First-principles data

Q: What does r²SCAN on HSE06 geometries give for the Cu–vacancy complex (Cu_Zn–V_Zn) in zincite (zinc oxide) (charge -2, spin 1/2, about Cs symmetry, nucleus: Zn with 4 O at 1.95 to 1.98 Å, 3.23 Å from the atom with the most spin, mean of 2 alike) (remark: the isotropic part lacks core polarization)?
A: The isotropic part of the zinc-67 hyperfine coupling is -1.37 MHz and the axial hyperfine parameter b(⁶⁷Zn) (where A∥ = a + 2b) is 0.07 MHz.